Calculated properties

DFT-PBEsol run on Si2GeSn (P3m1) finished: D(E) averaged from about 0.2 eV below to about 0.2 eV above EF = 0.121 states/eV per atom
DFT-PBEsol run on PtTe (R-3m), (0001) plane strained biaxially by -1% finished: D(E) averaged from about 0.2 eV below to about 0.2 eV above EF = 0.485 states/eV per atom, average Fermi velocity = 8.051 10⁵ m/s